DFT results

Crystal & Space group & Case & Theory & Remark & Result \\
\hline
non-crystalline In–Ga–Zn oxide with [In]:[Ga]:[Zn] = 1:2:1 & - & Zn atom (neighbours O at 1.92, 1.93 and 2.06 Å; H at 1.65 Å; nearest metal Zn at 2.92 Å; 1.65 Å from the defect) at interstitial H (charge -1; as H on metal; nearest metals Zn at 1.6 Å, Ga at 1.8 Å, Ga at 2.6 Å, Ga at 3.2 Å and In at 3.2 Å) & HSE06 ΔSCF on r2SCAN geometries & not checked against measurements; a learned potential made the glass; usually not the lowest form at this charge; includes a lasting rearrangement of the glass; without the cell's charged background, about 0.2 eV higher per unit of positive charge & Zn 2p core-level shift (CLS) from the mean Zn binding energy in the pristine film -0.33 eV \\
a-InGaO (In:Ga = 1:1) & - & O atom (neighbours Ga at 1.79 Å (which has 4 O), In at 2.11 Å (5 O), In at 2.12 Å (6 O)), quenched structure 5, no defects & LAK ΔSCF on r2SCAN geometries & not checked against measurements; a learned potential made the glass & O 1s core-level shift (CLS) from the mean O binding energy in the pristine film -0.12 eV \\
bixbyite indium oxide & Ia$\bar{3}$, #206 & defect pair of a substitutional tin impurity at the indium site and an indium vacancy defect, In sites: CN = 6 to O, d$_{avg}$ = 2.18 Å, and CN = 6 to O, d$_{avg}$ = 2.19 Å, M = 1 μB (q = +1), 0 μB (q = 0) & r2SCAN & one charge is never the lowest (negative U); a lower electronic state was found; such energies were too low in their lab check & vertical absorption energy for exciting an electron from the defect at charge 0 to the conduction band 1.59 eV \\
amorphous InGaZnO4 (cooled at 3 K/ps) & - & O atom (bonded to 1 In and 3 Zn; 3.34 Å from the defect) at an O vacancy with one H 4.4 Å away (charge +1; as H on metal; the missing O was bonded to 2 Ga and 1 Zn; the metals nearest to the vacant site are Ga at 1.8 Å, Ga at 2.0 Å, Zn at 2.7 Å, Zn at 2.9 Å and Zn at 3.2 Å) & r2SCAN & not checked against measurements; a learned potential made the glass; without the cell's charged background, about 0.2 eV higher per unit of positive charge; with the core hole its sign may differ & initial-state contribution to the O 1s binding energy shift from the average over O atoms in the defect-free film 0.32 eV; O 1s binding energy shift in the initial-state approximation, relative to the same atom without the defect -0.06 eV \\
monoclinic hafnium oxide & - & defect pair of a substitutional aluminum impurity at the hafnium site and a substitutional zirconium impurity at the hafnium site, charge -1, atom: Al with 6 O at 1.85 to 2.11 Å, part of the defect & HSE06 ΔSCF on r2SCAN geometries & such values missed their lab check, which had only other elements & Al 2p binding energy minus that of aluminum substituting for hafnium in charge state -1 0.01 eV \\
gas-phase protolysis Ir(acac)(CO)2 + (CH3)2NNH2 → Ir(CH3N(CH3)NH)(CO)2 + Hacac & - & Hacac: acetylacetone (enol), acac: acetylacetonate & transition-state theory with Eckart tunneling on ωB97M-V//ωB97X-D3(BJ) & this method missed its lab check on rates & log10 k at 100 °C (high-pressure limit, k in cm³ molecule⁻¹ s⁻¹) -24.1; log10 k at 200 °C (high-pressure limit, k in cm³ molecule⁻¹ s⁻¹) -22.4; log10 k at 300 °C (high-pressure limit, k in cm³ molecule⁻¹ s⁻¹) -21.2; log10 k at 400 °C (high-pressure limit, k in cm³ molecule⁻¹ s⁻¹) -20.4 \\
transition state for conversion of Mo(OH)$_2$Cl$_2$ and H$_2$O into Mo(OH)$_3$Cl and HCl by homogeneous vapor-phase protonolysis & - & via the spin-triplet route & ωB97X-D3(BJ) & - & Mo-Cl distance (breaking bond) 2.58 Å; MBO(Mo–Cl) for the breaking bond 0.51; H-O distance (breaking bond) 1.34 Å; MBO(H–O) for the breaking bond 0.26; incipient Mo–O bond distance 1.97 Å; Mayer bond order of the forming Mo-O bond 0.70 \\
gallium antimonide & F$\bar{4}$3m, #216 & Sb PKA, PKA bonded to 4 Ga, 144-atom supercell, T = 0 K, recoil about 3° off [100] and 52° from the direction to a bonded neighbor, impact parameter 2.0 Å with the Ga atom 4.7 Å ahead, single trajectory at a PKA energy of 14.3 eV & r2SCAN molecular dynamics & - & number of gallium vacancies remaining 1; number of antimony vacancies remaining 0.00; number of surviving interstitials, off-site atoms and antisites 3; number of same-species replacements 0.00; final displacement of the primary knock-on atom 5.3 Å \\
4H-silicon carbide & P6$_3$mc, #186 & defect pair of a substitutional magnesium impurity at the silicon site and oxygen in an interstitial position, 4H polytype, charge state +1, point group Cs & HSE06 at r2SCAN's lattice & - & length of the defect's O-C bond 1.302 Å \\
B out-diffusion at the Rh(100) surface & - & B_sub → B_ads at 1.7 atoms nm⁻², minimum-energy sites, subsurface site taken within the first 2.15 Å & BEEF-vdW + harmonic transition-state theory on rescaled rev-vdW-DF2 geometries and vibrations & not checked against measurements & log10 k (k in s⁻¹) at 200 °C 10.1; log10 k (k in s⁻¹) at 300 °C 10.7; log10 k (k in s⁻¹) at 400 °C 11.1 \\
gallium arsenide & - & substitutional tantalum impurity at the gallium site, charge +1, spin 1/2, about D2d symmetry, nucleus: Ga with 4 As at 2.45 to 2.50 Å, 4.04 Å from the atom with the most spin, mean of 4 alike & r2SCAN on HSE06 geometries & - & spin-up minus spin-down electron count in the atom's Voronoi cell -0.001 electrons \\
a-GaZnO (Ga:Zn = 2:1) & - & O atom (bonded to 2 Ga and 1 Zn; 3.99 Å from the defect) at an O vacancy with one H 3.5 Å away (charge -1; as H on metal; the missing O was bonded to 2 Ga and 1 Zn; the metals nearest to the vacant site are Ga at 1.3 Å, Ga at 1.8 Å, Zn at 2.1 Å, Ga at 3.2 Å and Ga at 3.5 Å) & r2SCAN & not checked against measurements; a learned potential made the glass; metals trap two of the electrons; without the cell's charged background, about 0.2 eV higher per unit of positive charge; with the core hole its sign may differ & initial-state contribution to the O 1s binding energy shift from the average over O atoms in the defect-free film -0.52 eV; O 1s binding energy shift in the initial-state approximation, relative to the same atom without the defect -0.26 eV \\